{"compound": "MgNi2H3", "space_group": "No. 139", "method": "r²SCAN", "crystal density [g/cm^3]": 5.18, "decomposition energy (negative if stable) [meV atom⁻¹]": 11, "E_coh per atom [eV/atom]": 3.19, "DOS at the Fermi level [per eV per atom]": 0.18}
{"compound": "orthorhombic CaZrO3", "space_group": "Pnma", "system": "(014) surface", "method": "r²SCAN", "surface energy γ [J/m^2]": 1.4}
{"compound": "GeSi15C16", "space_group": "P3m1", "method": "HSE06+D3", "mean atomic volume [Å³ per atom]": 10}
{"compound": "TiCr2", "space_group": "No. 129", "system": "(001) surface", "method": "r²SCAN", "adsorption energy of OH calculated with the r²SCAN functional [eV]": -1.95, "adsorption energy E_ads of Cl at the r2SCAN level [eV]": -2.70, "E_ads(Cl) − E_ads(OH) (r²SCAN) [eV]": -0.75}